## Si2N2O (space group Cmc21), (010) in-plane biaxial strain of +3%
PBE+D3(BJ) results
hole effective mass m_h* harmonically averaged over directions: 2.116 mₑ
ΔE vs. the undeformed cell: 20.87 meV per atom
mean in-plane stress σ_∥ (positive = tensile): 9.319 GPa

## ordered Pb2SnS2Te0.5Se0.5 (space group Amm2), (001) in-plane biaxial strain of +1%
HSEsol results
calculated energy gap: 1.2 eV